Simulation summary

Task: estimate the r2SCAN+rVV10 result for K2BaUSe4 (space group P2/m).
Answer: absolute difference between majority- and minority-spin VBM energies 0.96 eV and spin splitting between the conduction band edges 0.98 eV

Task: estimate the r2SCAN result for Ag6InF12 (space group R-3).
Answer: absolute difference between majority- and minority-spin VBM energies 0.38 eV and spin splitting between the conduction band edges 1.90 eV

Q: What does r2SCAN+rVV10 give for NaCeSeS (space group R3m)?
A: The absolute difference between majority- and minority-spin VBM energies is 1.79 eV and the spin splitting between the conduction band edges is 0.20 eV.

Task: estimate the r2SCAN+U+rVV10 result for KMnTiCl6 (space group C2/c).
Answer: absolute difference between majority- and minority-spin VBM energies 1.90 eV and spin splitting between the conduction band edges 0.67 eV

Task: estimate the r2SCAN+rVV10 result for Rb4Np3PuSe8 (space group R-3m).
Answer: absolute difference between majority- and minority-spin VBM energies 1.78 eV and spin splitting between the conduction band edges 0.81 eV

Task: estimate the r2SCAN result for Na2AgHgF8 (space group P-1).
Answer: absolute difference between majority- and minority-spin VBM energies 0.62 eV and spin splitting between the conduction band edges 0.49 eV

Q: What does r2SCAN+U give for Ca2MoF8 (space group C2/m)?
A: The absolute difference between majority- and minority-spin VBM energies is 1.54 eV and the spin splitting between the conduction band edges is 0.93 eV.

Task: estimate the r2SCAN+U+rVV10 result for RbAgMnBr6 (space group P312).
Answer: absolute difference between majority- and minority-spin VBM energies 0.17 eV and spin splitting between the conduction band edges 3.94 eV

Task: estimate the r2SCAN result for La4Ti5O2S12 (space group Amm2).
Answer: absolute difference between majority- and minority-spin VBM energies 0.05 eV and spin splitting between the conduction band edges 0.33 eV

Q: What does r2SCAN+rVV10 give for Cs3CrS3 (space group Cmce)?
A: The absolute difference between majority- and minority-spin VBM energies is 1.31 eV and the spin splitting between the conduction band edges is 0.79 eV.

Q: What does r2SCAN+rVV10 give for C2H7CeO8S (space group P-1)?
A: The absolute difference between majority- and minority-spin VBM energies is 3.18 eV and the spin splitting between the conduction band edges is 0.78 eV.

Task: estimate the r2SCAN+U result for CsNaNpF6 (space group P-31c).
Answer: absolute difference between majority- and minority-spin VBM energies 2.66 eV and spin splitting between the conduction band edges 0.25 eV

Q: What does r2SCAN+U give for CeAsO4 (space group P21/c)?
A: The absolute difference between majority- and minority-spin VBM energies is 2.63 eV and the spin splitting between the conduction band edges is 0.58 eV.

Q: What does r2SCAN+U give for SrCaCrF7 (space group Pnma)?
A: The absolute difference between majority- and minority-spin VBM energies is 2.04 eV and the spin splitting between the conduction band edges is 0.86 eV.

Q: What does r2SCAN+U give for Na2Ca2NpO6 (space group C2/m)?
A: The absolute difference between majority- and minority-spin VBM energies is 0.06 eV and the spin splitting between the conduction band edges is 0.12 eV.

Q: What does r2SCAN give for orthorhombic gadolinium fluoride?
A: The absolute difference between majority- and minority-spin VBM energies is 0.16 eV and the spin splitting between the conduction band edges is 2.06 eV.

Task: estimate the r2SCAN+rVV10 result for PbUBr6 (space group C2/c).
Answer: absolute difference between majority- and minority-spin VBM energies 1.10 eV and spin splitting between the conduction band edges 0.86 eV

Q: What does r2SCAN give for SnRuIrO6 (space group P42nm)?
A: The absolute difference between majority- and minority-spin VBM energies is 0.26 eV and the spin splitting between the conduction band edges is 0.06 eV.

Task: estimate the r2SCAN+U result for CrPaOsO6 (space group P-31c).
Answer: absolute difference between majority- and minority-spin VBM energies 0.50 eV and spin splitting between the conduction band edges 0.98 eV

Task: estimate the r2SCAN result for Na3Ce2YS6 (space group C2/m).
Answer: absolute difference between majority- and minority-spin VBM energies 2.05 eV and spin splitting between the conduction band edges 0.13 eV

Task: estimate the r2SCAN+U result for W2O2(PO4)(P2O7) (space group P-1).
Answer: absolute difference between majority- and minority-spin VBM energies 2.11 eV and spin splitting between the conduction band edges 0.01 eV

Task: estimate the r2SCAN result for CeCuS2 (space group P21/c).
Answer: absolute difference between majority- and minority-spin VBM energies 0.79 eV and spin splitting between the conduction band edges 0.23 eV

Task: estimate the r2SCAN result for Ba7Ta3O15 (space group P1).
Answer: absolute difference between majority- and minority-spin VBM energies 0.01 eV and spin splitting between the conduction band edges 3.59 eV

Q: What does r2SCAN give for CaAl3AmO7 (space group P21)?
A: The absolute difference between majority- and minority-spin VBM energies is 2.02 eV and the spin splitting between the conduction band edges is 2.23 eV.

Task: estimate the r2SCAN+rVV10 result for C8H18MnN16O6 (space group P-1).
Answer: absolute difference between majority- and minority-spin VBM energies 1.39 eV and spin splitting between the conduction band edges 0.01 eV

Q: What does r2SCAN+U give for MnV2TeO7 (space group P-1)?
A: The absolute difference between majority- and minority-spin VBM energies is 1.94 eV and the spin splitting between the conduction band edges is 0.87 eV.

Q: What does r2SCAN+U give for RbTl2NpF8 (space group I-4m2)?
A: The absolute difference between majority- and minority-spin VBM energies is 0.29 eV and the spin splitting between the conduction band edges is 1.39 eV.

Task: estimate the r2SCAN+rVV10 result for Ba4NpSe6 (space group R-3c).
Answer: absolute difference between majority- and minority-spin VBM energies 0.40 eV and spin splitting between the conduction band edges 0.74 eV

Q: What does r2SCAN give for Cs2KRuF6 (space group Fm-3m)?
A: The absolute difference between majority- and minority-spin VBM energies is 0.37 eV and the spin splitting between the conduction band edges is 1.58 eV.

Task: estimate the r2SCAN result for Cu3Mo2O10 (space group P21/c).
Answer: absolute difference between majority- and minority-spin VBM energies 0.36 eV and spin splitting between the conduction band edges 0.15 eV

Task: estimate the r2SCAN result for K3EuSi3O8(OH)2 (space group Pnma).
Answer: absolute difference between majority- and minority-spin VBM energies 0.76 eV and spin splitting between the conduction band edges 3.78 eV

Q: What does r2SCAN+U give for Fe10O11F9 (space group Pm)?
A: The absolute difference between majority- and minority-spin VBM energies is 0.05 eV and the spin splitting between the conduction band edges is 1.37 eV.